First-principles data

Crystal; Space group; System; Theory; Remark; Top optical phonon [cm-1]
Cd3HgTe4; R3m; at 2 GPa; Stillinger-Weber (force field); without LO-TO splitting; 210
tetragonal Mg2Y3Sc; #123; ε_[100] = +3%, uniaxial; r2SCAN; without LO-TO splitting; 222
cubic MgTiCu4; #216; -; SevenNet-l3i5 (machine-learned potential); without LO-TO splitting; 359
trigonal Sn4Si3C; #156; -; PBEsol; without LO-TO splitting; 535